Calculated properties

Compound  Space group  Functional  Remark  Electron effective mass [electron masses]
orthorhombic CaSnO2  Pmmn  r²SCAN+D3(BJ)  -  0.41
orthorhombic Al3PAs2  Imm2  PBEsol+D3(BJ)  doubtful  0.31
orthorhombic Na2AgBi  Cmcm  r2SCAN  -  0.18
Sr2Zn3O5  Immm  HISS  -  0.39
rhombohedral ScSbCr2O6  R3  HSE06  not the ground state; doubtful  1.42
La2Hf2O7  C2/m  r²SCAN+D3(BJ)-ATM  -  0.52
rhombohedral CaMgBiCl  R-3m  PBEsol+D3(BJ)  doubtful  0.32
monoclinic CdZn4S2Te3  Cm  r2SCAN  -  0.14